Calculations on substitutional barium on the hafnium site next to substitutional titanium on the hafnium site in monoclinic hafnium dioxide (charge -1, spin 1/2, about C1 symmetry, nucleus: Hf with 7 O at 1.98 to 2.31 Å, 2.23 Å from the atom with the most spin) with DD-PBE0 on HSE06 geometries (remark: this charge is never the stable one; the isotropic part lacks core polarization) yield an isotropic ¹⁷⁷Hf hyperfine coupling a of -17.3 MHz and an axial ¹⁷⁷Hf hyperfine coupling b (A∥ = a + 2b) of 0.56 MHz.